Simulation summary

amorphous-phase In2O3, O atom (bonded to 4 In at 2.11 to 2.22 Å), defect-free, quenched sample 1
functional: LAK on r2SCAN geometries
remark: such values missed their lab check; a learned potential made the glass
quadrupole coupling C_Q of ¹⁷O: 1.91 MHz

HNEtMe adsorbed on Si(100)-(2×1), with one OH and one H on each dimer, and every OH on the same side of the row, coverage 0.85 per nm², intact
functional: rev-vdW-DF2//r2SCAN+rVV10
remark: not checked against measurements
adsorption energy (negative if bound): -0.91 eV

hydroxylated m-ZrO2(-111) with 4.5 bridging OH/nm², reaction O-H* + Ru(EtCp)2 → O-Ru(EtCp)* + EtCpH (Ru(EtCp)2 = bis(ethylcyclopentadienyl)ruthenium) at a full inhibitor layer of butanethiol (bound by BuSH + OH* → C4H9S* + H2O; 3.0 per nm²), less one molecule per cell,, 1.33 nm² cell, gas at 10 Pa
functional: transition-state theory on rev-vdW-DF2//r2SCAN+rVV10
remark: not checked against measurements; from a constrained structure, not a true saddle; with estimated vibrations
Arrhenius activation energy of the reaction from the adsorbed state (250 °C): 2.47 eV
log10 of the rate constant of the reaction from the adsorbed state in s⁻¹ (250 °C): -11.4
log10 of the reaction probability per collision (250 °C): -21.4

unimolecular gas-phase decomposition of GaCl3(NH3) to GaCl3 + NH3
functional: r2SCAN-D4//ωB97X-D3(BJ)
remark: not checked against measurements
bond dissociation energy at 0 K: 1.32 eV

acetic acid adsorbed on bare monoclinic WO3(001), coverage 0.92 per nm², intact
functional: r2SCAN+rVV10
deformation energy of the surface: 0.30 eV
deformation energy of the adsorbate: 0.13 eV
interaction energy of the deformed adsorbate and surface: -1.90 eV
nonlocal dispersion term of the adsorption energy: -0.32 eV

SiMe3(OEt) adsorbed on α-cristobalite SiO2(101) with 2.4 OSiMe3 and 2.4 OH per nm², coverage 0.61 per nm², intact
functional: r2SCAN+rVV10
remark: not checked against measurements; distant slab atoms move, so it may depend on the cell's size; one of several forms of this termination
adsorption energy (negative if bound): -0.61 eV

one Ir ad-atom on Ir(111) covered by 1.0 ML of pseudomorphic Ru
functional: r2SCAN+rVV10
remark: the added element's arrangement is assumed
distance to the nearest Ru atom (at the easiest hop's saddle): 2.35 Å
height above the clean surface's outermost atom (at the easiest hop's saddle): 1.82 Å
Bader charge (at the easiest hop's saddle): -0.32 e
magnitude of its Hirshfeld spin moment (at the easiest hop's saddle): 0.92 μB

Cu_3 on clean MgO(100), unreacted with the surface
functional: rev-vdW-DF2
remark: the same calculation in r2SCAN+rVV10 missed its lab check; the flat form isn't level
energy of the heaped or upright form less the flat-lying form: -0.28 eV

the aqueous cleavage of the Si-N bond of SiF2-NH in the ring SiF2NH(SiH2NH)2 (a cluster model of silicon nitride) by water, 3 further explicit waters, in pure water, associative path
functional: ωB97M-V/SMD//B3LYP-D4
remark: this method missed its lab check; ωB97M-V's Si-N barriers are far below those from measured etch rates
gas-phase electronic part of the Gibbs energy barrier at 25 °C: 9.9 kJ/mol
continuum solvation part of the Gibbs energy barrier at 25 °C: -8.1 kJ/mol
zero-point part of the Gibbs energy barrier at 25 °C: 3.0 kJ/mol
thermal enthalpy part of the Gibbs energy barrier at 25 °C: -4.4 kJ/mol
entropic (-TΔS) part of the Gibbs energy barrier at 25 °C: 56.3 kJ/mol

gas-phase reaction Ti(C5Me5)(OMe)3 + HF → Ti(C5Me5)F(OMe)2 + MeOH
functional: PBE0-D3(BJ)
magnitude of the transition state's imaginary frequency: 317 cm-1
F-H distance in the transition state (breaking bond): 1.129 Å
Ti-O distance in the transition state (breaking bond): 1.997 Å
O-H distance in the transition state (forming bond): 1.188 Å
Ti-F distance in the transition state (forming bond): 2.333 Å

an isolated pair of neutral Cr and Bi atoms, lowest electronic state found, head-on collision, by centre-of-mass energy
functional: scalar-relativistic Hartree-Fock
remark: not checked against measurements
distance of closest approach (at 300 eV): 0.910 Å
distance of closest approach (at 1000 eV): 0.661 Å
distance of closest approach (at 3000 eV): 0.4758 Å

an interstitial O2 molecule in amorphous In-Ga oxide (In:Ga = 1:5), at a site beside a void where it rests at charge 0 as a triplet O2 molecule, with O bonded to no metal, and O bonded to no metal
functional: r2SCAN
remark: a learned potential made the glass; not checked against measurements, and a related check on crystals missed; one site in one model; includes a lasting rearrangement of the glass
transition level below conduction band (0/-2): 0.56 eV
transition level below conduction band (0/-1): 0.71 eV
transition level below conduction band (-1/-2): 0.42 eV

Ni(iPr-dad) adsorbed on Al/Ni-terminated NiAl(110), iPr-dad: 1,4-diisopropyl-1,4-diazabutadiene
functional: rev-vdW-DF2
net Bader charge on the adsorbate: -0.19 e
work function change on adsorption (one adsorbate per 1.64 nm²): -0.91 eV
highest harmonic wavenumber of the adsorbate: 3056 cm-1

Ta(NtBu)(NEt2)3 adsorbed on bare NiSi(010), in the setting Pnma, whose b is the shortest axis, coverage 0.44 per nm², intact
functional: vdW-DF2
remark: not checked against measurements; the slab relaxes otherwise than in r2SCAN+rVV10; the thin slab distorts; the surface is metastable, as it has a lower form
adsorption energy (negative if bound): -0.82 eV

interstitial H in amorphous InGaZnO4 of low density (5.24 g/cm³), 168-atom sample no. 5
functional: DD-PBE0 + transition-state theory with r2SCAN prefactors
remark: a learned potential made the glass; the activation energy is too high, to judge by measurements
log10 of the defect's diffusivity in cm²/s (charge +1, at 100 °C): -16.9
log10 of the defect's diffusivity in cm²/s (charge +1, at 200 °C): -13.6
log10 of the defect's diffusivity in cm²/s (charge +1, at 300 °C): -11.6
log10 of the defect's diffusivity in cm²/s (charge +1, at 400 °C): -10.1

AlN(10-10), with one NH2 on each top Al and one H on each top N, reaction N-AlMe2* + NH3 → N-AlMe(NH2)* + CH4 (co-reactant's ligand exchange; following N-H* + AlMe3 → N-AlMe2* + CH4; the grafted Al is bonded to one N and one NH2 of the surface), 0.93 nm² cell
functional: r2SCAN+rVV10
length of the new Al-N bond in the product: 1.80 Å